1. delta-AlO<sub>2</sub>H (space group No. 31): HSE06 theoretical smallest valence-to-conduction band separation at the same k-point 7.86 eV